r²SCAN gives Bi3Ag2Au3 in P6_3/mcm, #193 a lattice constant a of 8.541 Å and a lattice constant c of 5.753 Å.